Computed values

beta-Si3N4 (P63/m), Ag on Si's site, charge -1, spin 1, about Cs symmetry, nucleus: Si with 4 N at 1.69 to 1.74 Å, 3.19 Å from the atom with the most spin, mean of 2 alike by hybrid DFT (HSE06) → net spin within the atom's Voronoi cell 0.008 electrons, s-orbital spin population in the atom's PAW sphere -0.001 electrons, d-projected spin magnetization within the atom's PAW sphere 0.007 electrons
α-Al2O3 (R-3c), F on O's site next to Ge on Al's site, charge -1, spin 1/2, about C1 symmetry, nucleus: O with 4 Al at 1.88 to 1.96 Å, 2.91 Å from the atom with the most spin by hybrid DFT (HSE06) (remark: this charge is never the stable one) → oxygen-17 hyperfine interaction tensor eigenvalue closest to zero -50.1 MHz, intermediate-magnitude principal value of the ¹⁷O hyperfine tensor -50.3 MHz, largest-magnitude principal value of the ¹⁷O hyperfine tensor -66.2 MHz, A<sub>iso</sub>^core(¹⁷O) 3.29 MHz
aqueous-phase complexation reaction Zr(OH)<sub>4</sub>(H<sub>2</sub>O)<sub>2</sub> + C<sub>5</sub>H<sub>9</sub>NO<sub>2</sub> ⇌ Zr(C<sub>5</sub>H<sub>8</sub>NO<sub>2</sub>)(OH)<sub>3</sub>(H<sub>2</sub>O) + 2 H<sub>2</sub>O, ligand, in any protonation state: L-prolinate by ωB97M-V/SMD//B3LYP-D4 with 12 explicit outer waters plus a DLPNO-CCSD(T) correction found without them (remark: not checked against measurements, and ωB97M-V/SMD's mean absolute error on binding constants is 2.5 log units) → logarithm of the equilibrium constant (log_10 K) at 25 °C 1.4
amorphous InGaZnO<sub>4</sub> network, reaction Ga-O + CH3OH → Ga-OCH3 + H-O of one molecule with one Ga-O bond, one bond chosen for a low-lying TS, d(Ga–O) = 1.84 Å, ∠Ga–O–Ga = 114° and 152° from this bond, 4 O on the attacked Ga, 3 Ga on the leaving O by rev-vdW-DF2 on r²SCAN+rVV10 geometries (remark: barely checked against measurements; a learned potential made the glass; other bonds change too; probably about 0.2 eV too low, to judge by coupled cluster on molecules; the search is unsure in glasses with a metal; the attacked bond doesn't fully break; a higher saddle may lie on the way) → saddle-point energy (isolated molecule + pristine glass taken as zero) 1.23 eV
low quartz (SiO<sub>2</sub>), Cd atom occupying a Si lattice site, defect charge -1, electron spin 1/2, point symmetry ~C1 by hybrid DFT (HSE06) → spin population summed over all Cd atoms 0.00 electrons, spin population summed over all O atoms 1.00 electrons, spin population summed over all Si atoms 0.00 electrons
the reaction Ir(hfac)(CO)2* → Ir(hfac)(CO)* + CO* on Ir(211) precovered with 4.4 Al per nm², 1.82 nm² cell, hfac: hexafluoroacetylacetonate by harmonic transition-state theory on rev-vdW-DF2 (remark: this method missed its lab check on clean surfaces' barriers; it may split as it lands; may be too fast, as any rise to the separated fragments isn't counted) → log10 of the rate constant of the forward reaction in s⁻¹ at 200 °C 9.8, log10 of the rate constant of the forward reaction in s⁻¹ at 300 °C 10.4, log10 of the rate constant of the forward reaction in s⁻¹ at 400 °C 10.8
Ge(111) with one H on every top Ge atom after H→F exchange of 4.8 per nm², removal of one surface atom as GeF(g), 1.25 nm^2 surface supercell by rev-vdW-DF2//r²SCAN+rVV10 (remark: not checked against measurements; an upper bound) → minimum removal energy over the sites sampled, any ligands coming from the surface 3.73 eV
clean Si<sub>0.5</sub>Ge<sub>0.5</sub>(100)-p(2×2) with buckled dimers, O atom (bonded to 2 O) of intact adsorbed O3, surface concentration Γ = 0.82 nm⁻² by r²SCAN ΔSCF on r²SCAN+rVV10 geometries (remark: not checked against measurements; one random arrangement of the alloy; at best metastable, as a reacted form is lower) → initial-state part of the O 1s shift (relative to O bonded to 2 O in gaseous O3) -4.96 eV